{"compound": "double perovskite barium indium niobate", "system": "hole carriers", "method": "r2SCAN + spin-orbit coupling", "Seebeck coefficient at 900 K (doping 1e+18 per cm³) [μV/K]": 865, "Seebeck coefficient at 900 K (doping 1e+19 per cm³) [μV/K]": 666, "Seebeck coefficient at 900 K (doping 1e+20 per cm³) [μV/K]": 468, "Seebeck coefficient at 900 K (doping 1e+21 per cm³) [μV/K]": 271}
{"compound": "antiperovskite Ca3BiN", "system": "hole carriers", "method": "HSE06 + spin-orbit coupling", "Seebeck coefficient at 900 K (doping 1e+18 per cm³) [μV/K]": 328, "Seebeck coefficient at 900 K (doping 1e+19 per cm³) [μV/K]": 274, "Seebeck coefficient at 900 K (doping 1e+20 per cm³) [μV/K]": 118}
{"compound": "Aurivillius-phase barium bismuth tantalate", "space_group": "I4/mmm", "system": "hole carriers", "method": "HSE06 + spin-orbit coupling", "Seebeck coefficient at 900 K (doping 1e+18 per cm³) [μV/K]": 793, "Seebeck coefficient at 900 K (doping 1e+19 per cm³) [μV/K]": 595, "Seebeck coefficient at 900 K (doping 1e+20 per cm³) [μV/K]": 398, "Seebeck coefficient at 900 K (doping 1e+21 per cm³) [μV/K]": 208}
{"compound": "mercuric oxide", "space_group": "P3221", "system": "electrons as charge carriers", "method": "r2SCAN + spin-orbit coupling", "Seebeck coefficient at 900 K (doping 1e+18 per cm³) [μV/K]": -683, "Seebeck coefficient at 900 K (doping 1e+19 per cm³) [μV/K]": -486, "Seebeck coefficient at 900 K (doping 1e+20 per cm³) [μV/K]": -287, "Seebeck coefficient at 900 K (doping 1e+21 per cm³) [μV/K]": -94}
{"compound": "C1 Ge1 O7 Y2", "space_group": "P-1", "system": "electrons as charge carriers", "method": "r2SCAN + spin-orbit coupling", "Seebeck coefficient at 900 K (doping 1e+18 per cm³) [μV/K]": -615, "Seebeck coefficient at 900 K (doping 1e+19 per cm³) [μV/K]": -418, "Seebeck coefficient at 900 K (doping 1e+20 per cm³) [μV/K]": -232, "Seebeck coefficient at 900 K (doping 1e+21 per cm³) [μV/K]": -99}
{"compound": "Ba1 Ga2 O7 Sb2", "space_group": "R32", "system": "electrons as charge carriers", "method": "r2SCAN + spin-orbit coupling", "Seebeck coefficient at 900 K (doping 1e+18 per cm³) [μV/K]": -703, "Seebeck coefficient at 900 K (doping 1e+19 per cm³) [μV/K]": -505, "Seebeck coefficient at 900 K (doping 1e+20 per cm³) [μV/K]": -306, "Seebeck coefficient at 900 K (doping 1e+21 per cm³) [μV/K]": -109}
{"compound": "Ca2 O3 Zn1", "space_group": "Cmc21", "system": "electrons as charge carriers", "method": "r2SCAN + spin-orbit coupling", "Seebeck coefficient at 900 K (doping 1e+18 per cm³) [μV/K]": -527, "Seebeck coefficient at 900 K (doping 1e+19 per cm³) [μV/K]": -330, "Seebeck coefficient at 900 K (doping 1e+20 per cm³) [μV/K]": -150}
{"compound": "C2 Li1 N4 Y1", "space_group": "Pbcn", "system": "hole carriers", "method": "HSE06 + spin-orbit coupling", "Seebeck coefficient at 900 K (doping 1e+18 per cm³) [μV/K]": 786, "Seebeck coefficient at 900 K (doping 1e+19 per cm³) [μV/K]": 588, "Seebeck coefficient at 900 K (doping 1e+20 per cm³) [μV/K]": 391, "Seebeck coefficient at 900 K (doping 1e+21 per cm³) [μV/K]": 203}
{"compound": "yttrium scandate", "space_group": "Imma", "system": "electrons as charge carriers", "method": "r2SCAN + spin-orbit coupling", "Seebeck coefficient at 900 K (doping 1e+18 per cm³) [μV/K]": -640, "Seebeck coefficient at 900 K (doping 1e+19 per cm³) [μV/K]": -443, "Seebeck coefficient at 900 K (doping 1e+20 per cm³) [μV/K]": -257, "Seebeck coefficient at 900 K (doping 1e+21 per cm³) [μV/K]": -130}
{"compound": "Ag1 Ba2 O6 Sb1", "space_group": "I4/m", "system": "hole carriers", "method": "r2SCAN + spin-orbit coupling", "remark": "The undoped crystal's own electrons and holes change the coefficient by 10 μV/K or more up to 10¹⁸ per cm³ at 600 K and up to 10²⁰ at 900 K, and the second set's often at heavier doping and lower temperature too. Those values, of which some even have their sign reversed, hang on the gap, and on giving electrons and holes the same relaxation time. r2SCAN usually makes a gap too narrow. HSE06 gives these bands a gap of 1.86 eV", "Seebeck coefficient at 900 K (doping 1e+18 per cm³) [μV/K]": -158, "Seebeck coefficient at 900 K (doping 1e+19 per cm³) [μV/K]": 210, "Seebeck coefficient at 900 K (doping 1e+20 per cm³) [μV/K]": 482, "Seebeck coefficient at 900 K (doping 1e+21 per cm³) [μV/K]": 297}
{"compound": "ordered CdTe0.75S0.25", "space_group": "Pmm2", "system": "electrons as charge carriers", "method": "r2SCAN + spin-orbit coupling", "Seebeck coefficient at 900 K (doping 1e+18 per cm³) [μV/K]": -354, "Seebeck coefficient at 900 K (doping 1e+19 per cm³) [μV/K]": -179, "Seebeck coefficient at 900 K (doping 1e+20 per cm³) [μV/K]": -65}
{"compound": "Ba3Ge6O12N2", "space_group": "P-3", "system": "holes", "method": "r2SCAN + spin-orbit coupling", "Seebeck coefficient at 900 K (doping 1e+18 per cm³) [μV/K]": 801, "Seebeck coefficient at 900 K (doping 1e+19 per cm³) [μV/K]": 603, "Seebeck coefficient at 900 K (doping 1e+20 per cm³) [μV/K]": 404, "Seebeck coefficient at 900 K (doping 1e+21 per cm³) [μV/K]": 206}
{"compound": "AgZnPS4", "space_group": "I-4", "system": "electrons", "method": "HSE06 + spin-orbit coupling", "Seebeck coefficient at 900 K (doping 1e+18 per cm³) [μV/K]": -791, "Seebeck coefficient at 900 K (doping 1e+19 per cm³) [μV/K]": -593, "Seebeck coefficient at 900 K (doping 1e+20 per cm³) [μV/K]": -395, "Seebeck coefficient at 900 K (doping 1e+21 per cm³) [μV/K]": -197}
{"compound": "Ca2 In1 O6 V1", "space_group": "P21/c", "system": "electrons as charge carriers", "method": "HSE06 + spin-orbit coupling", "Seebeck coefficient at 900 K (doping 1e+18 per cm³) [μV/K]": -840, "Seebeck coefficient at 900 K (doping 1e+19 per cm³) [μV/K]": -642, "Seebeck coefficient at 900 K (doping 1e+20 per cm³) [μV/K]": -444, "Seebeck coefficient at 900 K (doping 1e+21 per cm³) [μV/K]": -254}
{"compound": "sulvanite-type copper tantalum telluride", "system": "hole carriers", "method": "r2SCAN + spin-orbit coupling", "remark": "The undoped crystal's own electrons and holes change the coefficient by 10 μV/K or more up to 10¹⁸ per cm³ at 900 K, and the second set's often at heavier doping and lower temperature too. Those values hang on the gap, and on giving electrons and holes the same relaxation time. r2SCAN usually makes a gap too narrow. HSE06 gives these bands a gap of 1.58 eV", "Seebeck coefficient at 900 K (doping 1e+18 per cm³) [μV/K]": 626, "Seebeck coefficient at 900 K (doping 1e+19 per cm³) [μV/K]": 448, "Seebeck coefficient at 900 K (doping 1e+20 per cm³) [μV/K]": 262, "Seebeck coefficient at 900 K (doping 1e+21 per cm³) [μV/K]": 129}
{"compound": "Sr4Mg3F14", "space_group": "P-62m", "system": "holes", "method": "r2SCAN + spin-orbit coupling", "remark": "The holes are so heavy that they may hop rather than move in bands, which the calculation assumes", "Seebeck coefficient at 900 K (doping 1e+18 per cm³) [μV/K]": 910, "Seebeck coefficient at 900 K (doping 1e+19 per cm³) [μV/K]": 712, "Seebeck coefficient at 900 K (doping 1e+20 per cm³) [μV/K]": 514, "Seebeck coefficient at 900 K (doping 1e+21 per cm³) [μV/K]": 317}
{"compound": "As1 Bi3 S6", "space_group": "Cmc21", "system": "hole carriers", "method": "HSE06 + spin-orbit coupling", "Seebeck coefficient at 900 K (doping 1e+18 per cm³) [μV/K]": 729, "Seebeck coefficient at 900 K (doping 1e+19 per cm³) [μV/K]": 553, "Seebeck coefficient at 900 K (doping 1e+20 per cm³) [μV/K]": 355, "Seebeck coefficient at 900 K (doping 1e+21 per cm³) [μV/K]": 156}
{"compound": "BaTe3O8", "space_group": "C2/c", "system": "holes", "method": "r2SCAN + spin-orbit coupling", "Seebeck coefficient at 900 K (doping 1e+18 per cm³) [μV/K]": 787, "Seebeck coefficient at 900 K (doping 1e+19 per cm³) [μV/K]": 588, "Seebeck coefficient at 900 K (doping 1e+20 per cm³) [μV/K]": 390, "Seebeck coefficient at 900 K (doping 1e+21 per cm³) [μV/K]": 194}
{"compound": "lithium yttrium molybdate", "space_group": "P-1", "system": "electrons as charge carriers", "method": "HSE06 + spin-orbit coupling", "remark": "The electrons are so heavy that they may hop rather than move in bands, which the calculation assumes", "Seebeck coefficient at 900 K (doping 1e+18 per cm³) [μV/K]": -840, "Seebeck coefficient at 900 K (doping 1e+19 per cm³) [μV/K]": -641, "Seebeck coefficient at 900 K (doping 1e+20 per cm³) [μV/K]": -443, "Seebeck coefficient at 900 K (doping 1e+21 per cm³) [μV/K]": -242}
{"compound": "Al1 B14 Li1", "space_group": "Imma", "system": "electrons as charge carriers", "method": "r2SCAN + spin-orbit coupling", "Seebeck coefficient at 900 K (doping 1e+18 per cm³) [μV/K]": -598, "Seebeck coefficient at 900 K (doping 1e+19 per cm³) [μV/K]": -401, "Seebeck coefficient at 900 K (doping 1e+20 per cm³) [μV/K]": -211, "Seebeck coefficient at 900 K (doping 1e+21 per cm³) [μV/K]": -67}
{"compound": "ordered ZnSe0.5S0.5", "space_group": "P-4m2", "system": "electrons as charge carriers", "method": "r2SCAN + spin-orbit coupling", "Seebeck coefficient at 900 K (doping 1e+18 per cm³) [μV/K]": -411, "Seebeck coefficient at 900 K (doping 1e+19 per cm³) [μV/K]": -221, "Seebeck coefficient at 900 K (doping 1e+20 per cm³) [μV/K]": -79}
{"compound": "Al3 La1 O7 Sr1", "space_group": "Cmm2", "system": "electrons as charge carriers", "method": "HSE06 + spin-orbit coupling", "Seebeck coefficient at 900 K (doping 1e+18 per cm³) [μV/K]": -546, "Seebeck coefficient at 900 K (doping 1e+19 per cm³) [μV/K]": -350, "Seebeck coefficient at 900 K (doping 1e+20 per cm³) [μV/K]": -168}
{"compound": "Ba6Te2Se3S", "space_group": "C2/m", "system": "electrons", "method": "r2SCAN + spin-orbit coupling", "Seebeck coefficient at 900 K (doping 1e+18 per cm³) [μV/K]": -638, "Seebeck coefficient at 900 K (doping 1e+19 per cm³) [μV/K]": -440, "Seebeck coefficient at 900 K (doping 1e+20 per cm³) [μV/K]": -246, "Seebeck coefficient at 900 K (doping 1e+21 per cm³) [μV/K]": -85}
{"compound": "gray arsenic", "space_group": "R-3m", "system": "hole carriers", "method": "HSE06 + spin-orbit coupling", "Seebeck coefficient at 900 K (doping 1e+18 per cm³) [μV/K]": 14, "Seebeck coefficient at 900 K (doping 1e+19 per cm³) [μV/K]": 14, "Seebeck coefficient at 900 K (doping 1e+20 per cm³) [μV/K]": 17, "Seebeck coefficient at 900 K (doping 1e+21 per cm³) [μV/K]": 27}
{"compound": "B32 LiGa", "system": "hole carriers", "method": "r2SCAN + spin-orbit coupling", "remark": "The undoped crystal's own electrons and holes change the coefficient by 10 μV/K or more up to 10²⁰ per cm³ at 300 K, up to 10²⁰ at 600 K and up to 10²⁰ at 900 K, and the second set's often at heavier doping and lower temperature too. Those values, of which some even have their sign reversed, hang on the overlap, and on giving electrons and holes the same relaxation time. r2SCAN can close a real gap. HSE06 gives these bands no gap", "Seebeck coefficient at 900 K (doping 1e+18 per cm³) [μV/K]": -11, "Seebeck coefficient at 900 K (doping 1e+19 per cm³) [μV/K]": -10, "Seebeck coefficient at 900 K (doping 1e+20 per cm³) [μV/K]": 0, "Seebeck coefficient at 900 K (doping 1e+21 per cm³) [μV/K]": 37}
{"compound": "calcium selenite", "space_group": "P21/c", "system": "electrons as charge carriers", "method": "r2SCAN + spin-orbit coupling", "Seebeck coefficient at 900 K (doping 1e+18 per cm³) [μV/K]": -736, "Seebeck coefficient at 900 K (doping 1e+19 per cm³) [μV/K]": -538, "Seebeck coefficient at 900 K (doping 1e+20 per cm³) [μV/K]": -341, "Seebeck coefficient at 900 K (doping 1e+21 per cm³) [μV/K]": -156}
{"compound": "Cd1 Ge2 Tm2", "space_group": "P4/mbm", "system": "electrons as charge carriers", "method": "r2SCAN + spin-orbit coupling", "remark": "The undoped crystal's own electrons and holes change the coefficient by 10 μV/K or more up to 10²¹ per cm³ at 300 K, up to 10²¹ at 600 K and up to 10²¹ at 900 K, and the second set's often at heavier doping and lower temperature too. Those values, of which some even have their sign reversed, hang on the overlap, and on giving electrons and holes the same relaxation time. r2SCAN can close a real gap. In the DFT code and without spin-orbit coupling, HSE06 gives these bands no gap", "Seebeck coefficient at 900 K (doping 1e+18 per cm³) [μV/K]": 7, "Seebeck coefficient at 900 K (doping 1e+19 per cm³) [μV/K]": 7, "Seebeck coefficient at 900 K (doping 1e+20 per cm³) [μV/K]": 7, "Seebeck coefficient at 900 K (doping 1e+21 per cm³) [μV/K]": 8}
{"compound": "Ca2BiIrO8", "space_group": "Cmmm", "system": "holes", "method": "HSE06 + spin-orbit coupling", "Seebeck coefficient at 900 K (doping 1e+18 per cm³) [μV/K]": 692, "Seebeck coefficient at 900 K (doping 1e+19 per cm³) [μV/K]": 570, "Seebeck coefficient at 900 K (doping 1e+20 per cm³) [μV/K]": 373, "Seebeck coefficient at 900 K (doping 1e+21 per cm³) [μV/K]": 175}
{"compound": "B2 C2 Ho1", "space_group": "P4/mbm", "system": "electrons as charge carriers", "method": "DFT-HSE06", "Seebeck coefficient at 900 K (doping 1e+18 per cm³) [μV/K]": -12, "Seebeck coefficient at 900 K (doping 1e+19 per cm³) [μV/K]": -12, "Seebeck coefficient at 900 K (doping 1e+20 per cm³) [μV/K]": -12, "Seebeck coefficient at 900 K (doping 1e+21 per cm³) [μV/K]": -11}
{"compound": "cesium uranyl bromide", "space_group": "P21/c", "system": "hole carriers", "method": "r2SCAN + spin-orbit coupling", "remark": "The holes are so heavy that they may hop rather than move in bands, which the calculation assumes", "Seebeck coefficient at 900 K (doping 1e+18 per cm³) [μV/K]": 814, "Seebeck coefficient at 900 K (doping 1e+19 per cm³) [μV/K]": 616, "Seebeck coefficient at 900 K (doping 1e+20 per cm³) [μV/K]": 418, "Seebeck coefficient at 900 K (doping 1e+21 per cm³) [μV/K]": 220}
{"compound": "Ca3W2N6", "space_group": "I4/mmm", "system": "holes", "method": "HSE06 + spin-orbit coupling", "Seebeck coefficient at 900 K (doping 1e+18 per cm³) [μV/K]": -3, "Seebeck coefficient at 900 K (doping 1e+19 per cm³) [μV/K]": -3, "Seebeck coefficient at 900 K (doping 1e+20 per cm³) [μV/K]": -2, "Seebeck coefficient at 900 K (doping 1e+21 per cm³) [μV/K]": 7}
{"compound": "Ca2Nb2O7", "space_group": "Fd-3m", "system": "electrons", "method": "HSE06 + spin-orbit coupling", "Seebeck coefficient at 900 K (doping 1e+18 per cm³) [μV/K]": -702, "Seebeck coefficient at 900 K (doping 1e+19 per cm³) [μV/K]": -504, "Seebeck coefficient at 900 K (doping 1e+20 per cm³) [μV/K]": -311, "Seebeck coefficient at 900 K (doping 1e+21 per cm³) [μV/K]": -151}